DFT results

single N-for-O substitution in an amorphous InGaZnO4 model obtained by cooling at 270 K ps⁻¹, O site, pre-defect nearest-neighbor distances 1.87 Å (Ga), 1.92 Å (Ga), 2.18 Å (In), 2.22 Å (Zn) by DD-PBE0 (remark: a learned potential made the glass; not checked against measurements, and a related check on crystals missed; a single hole may be bound too weakly; one site in one model; may include the glass's own relaxation) => effective correlation energy U -0.13 eV